Calculated properties

compound & symmetry & system & theory & remark & result \\
\hline
SnMoS₄ & P-6m2 & ε = +4.5% along [0001], all other strain components zero & LDA & - & energy relative to the unstrained structure 4.043 meV atom⁻¹; uniaxial stress σ (positive in tension) 1.553 GPa \\
KAlO₂ & Fd-3m & cell parameters taken from RbAlO₂ & GGA-PBEsol & - & calculated bandgap 2.87 eV \\
ordered Hf₀.₅Zr₀.₅O₂ & Cmmm & - & GW (G0W0@PBE) & - & calculated minimum direct band gap 5.261 eV \\
GeCrTe₃ & - & sheet & HSE06 & doubtful: the step to a band edge, which was taken from another method's bands, may not hold here & EA 4.32 eV \\